A (110)-oriented surface of PbFe2SnO6 (lead iron tin oxide) (Pmn21) (8.9 Å thick film) was studied in rMS-RPBEl (remark: not the ground state; doubtful: it includes the strain energy of another functional's geometry), where its surface energy γ equals 0.22 J/m2. Within r²SCAN, Rb substituting for Ba in BaSrBiSbO6 (R3) (1 in 4) is found to have a lattice parameter along the a axis of 6.016 Å, a cell length c of 14.48 Å, an average distance from the dopant site to its 3 nearest neighbors of 2.823 Å and a volume change per atom of -1.033 %. A neutral tantalum vacancy defect (3-fold site) in B3SnTa4 (P63/mmc) (48-atom simulation cell) was studied in HSE03, where its D(E) averaged from about 0.4 eV below to about 0.4 eV above E_F equals 0.219 states/eV per atom. Within r²SCAN, a (100)-oriented surface of Na2CdTiO4 (sodium cadmium titanium oxide) (I-4) (7.6 Å thick film) is found to have a surface energy γ of 1.00 J/m2. Within HSE06, a neutral P-on-Ga antisite (site 1 of 4) in Ga6PAs5 (R3) (24-atom cell, from the pure elements) (remark: doubtful: it includes the strain energy of another functional's geometry) is found to have a formation enthalpy of 2.99 eV. Within GW (G0W0@r²SCAN), the (100) surface of SrO2 (Cmcm) (7.7 Å film) (remark: doubtful) is found to have a calculated energy band gap of 5.40 eV. Within r²SCAN, Sc8Te (scandium telluride) (P-62m) is found to have a D(E) averaged from about 0.4 eV below to about 0.4 eV above E_F of 1.035 states/eV per atom. A neutral Sb vacancy in In4P3Sb (R3m) (32-atom cell) was studied in optB88-vdW (remark: doubtful), where its total magnetic moment per cell equals 0.467 Bohr magnetons and its largest single-site spin moment (m_max) equals 0.080 Bohr magnetons. BaCaCdAs2 (barium calcium cadmium arsenide) (Cmc21) was studied in BLYP, where its electron band mass equals 0.13 m0. A neutral ruthenium vacancy defect in Ti5Ru2C3 (titanium ruthenium carbide) (R-3m) (vs. pure elements, 40 atoms/cell) was studied in SevenNet-0 (machine-learned potential), where its formation enthalpy equals 1.91 eV. A sheet of CaTlI3 (P21/m) (3 layers) was studied in SOGGA, where its ionisation energy equals 5.79 eV. Within r²SCAN+D3(BJ)-ATM, AsS2Se3Zr4 (C2/m) is found to have a D(E) averaged from about 0.4 eV below to about 0.4 eV above E_F of 0.380 states/eV per atom. Ca6PdAu5 intermetallic (Cmmm) was studied in HSE06, where its D(E) averaged from about 0.4 eV below to about 0.4 eV above E_F equals 0.489 states/eV per atom. Tin substituting for aluminum in Al2CS (P-4m2) (site fraction 1/16) was studied in PBEsol+D3(BJ) (remark: doubtful: it includes the strain energy of another functional's geometry), where its ΔE_sub equals 1.86 eV. Zr2Fe3Si (zirconium iron silicide) (P63/mmc) was studied in HISS, where its D(E) averaged from about 0.4 eV below to about 0.4 eV above E_F equals 0.412 states/eV per atom, its electron spin polarization in an energy window around E_F equals -15.39 % and its largest single-site spin moment (m_max) equals 2.897 Bohr magnetons. A (100)-oriented surface of BaI4 (barium iodide) (P-1) (11.5 Å thick film) was studied in revTPSS (remark: doubtful: it includes the strain energy of another functional's geometry), where its surface energy γ equals 0.11 J/m2. Within PBEsol, a (110)-oriented surface of Ru3RhAl4 intermetallic (P4/mmm) (6.3 Å thick film) is found to have a surface energy γ of 2.50 J/m2. The (001) surface of Mg6Sn5Bi (Immm) (7.2 Å film) was studied in HSE06 (remark: doubtful), where its D(E) averaged from about 0.2 eV below to about 0.2 eV above E_F equals 0.366 states/eV per atom. Within r²SCAN, a (010)-oriented surface of Cr5Fe3 intermetallic (Cmmm) (3.9 Å thick film) (remark: doubtful: the cells may be in different spin or electronic states, so their differences needn't come from the stated change) is found to have a net magnetization of 1.00 μB per atom. CoCu3Ni intermetallic (Cm) was studied in r²SCAN (remark: doubtful: the cell and its end members may not have kept one structure), where its energy relative to the composition-weighted average of Co4Ni and Cu4Ni in their I4/m forms equals 82.29 meV atom⁻¹. A (001)-oriented surface of Nb6Mo5Ru intermetallic (Immm) (20.3 Å thick film) was studied in r²SCAN, where its D(E) averaged from about 0.2 eV below to about 0.2 eV above E_F equals 0.665 states/eV per atom. A (111)-oriented surface of Fe (elemental iron) (Fm-3m) (7.9 Å thick film) was studied in PBEsol, where its D(E) averaged from about 0.2 eV below to about 0.2 eV above E_F equals 1.409 states/eV per atom and its electron spin polarization in an energy window around E_F equals 9.20 %. The (110) surface of CsClF (I4/mmm) (12.0 Å film) was studied in HISS, where its ionisation energy equals 7.81 eV. Within PBEsol, Co4Ni2Cu intermetallic (P3m1) is found to have a lattice parameter along the a axis of 2.460 Å and a cell length c of 28.07 Å. Within r²SCAN, a free-standing 2D crystal of PS2Zr2 (R-3m) (N = 2 layers) is found to have a D(E) averaged from about 0.2 eV below to about 0.2 eV above E_F of 0.371 states/eV per atom. A neutral palladium vacancy defect in Pd3Bi2S2 (palladium bismuth sulfide) (I213) (28-atom simulation cell) was studied in HSE06, where its D(E) averaged from about 0.4 eV below to about 0.4 eV above E_F equals 0.233 states/eV per atom. Within HSE06, a (010)-oriented surface of Zr2Ti2C3 (zirconium titanium carbide) (C2/m) (6.5 Å thick film) is found to have a WF of 3.02 eV. A free-standing 2D crystal of TiSn2S6 (titanium tin sulfide) (R-3) (N = 2 layers) was studied in rev-vdW-DF2 (remark: doubtful: the cells may differ in a second way, such as a distortion that only some of them made, so their differences needn't come from the stated change), where its calculated energy band gap equals 0.49 eV. Zirconium substituting for titanium (site 1 of 2) in TiAl3 (titanium trialuminide) (I4/mmm) (25% Zr doping) was studied in HSE06, where its D(E) averaged from about 0.4 eV below to about 0.4 eV above E_F equals 0.269 states/eV per atom. Within HSE06, a (110)-oriented surface of La8AgCu2 intermetallic (C2/m) (5.0 Å thick film) (remark: doubtful: it includes the strain energy of another functional's geometry) is found to have a surface energy γ of 0.79 J/m2. BaCoO8Se2 (C2/m) was studied in PET-OMat-S (machine-learned potential), where its K_0 equals 43 GPa. CdInLiSe2Te (P1) was studied in MACE-MPA-0 (machine-learned potential), where its K_0 equals 29 GPa.